{"compound": "hexagonal LaB4C4", "space_group": "No. 187", "method": "r²SCAN", "remark": "doubtful: the cell and its end members may not have kept one structure", "energy of mixing from LaC8 and LaB8 in the P6/mmm structure [meV/atom]": -379.8}
{"compound": "hexagonal LaB7C", "space_group": "No. 187", "method": "HSE12", "remark": "doubtful: it includes the strain energy of another functional's geometry", "energy of mixing from LaC8 and LaB8 in the P6/mmm structure [meV/atom]": -80.93}
{"compound": "hexagonal LaB2C6", "space_group": "No. 191", "method": "WC", "remark": "doubtful: the cell and its end members may not have kept one structure", "energy of mixing from LaC8 and LaB8 in the P6/mmm structure [meV/atom]": -285.8}